We ran DFT (LDA) on the (110) facet of PtRhMnMg [F4̄3m] (6.5 Å thick) and found that its total magnetic moment per atom is 1.02 Bohr magnetons per atom.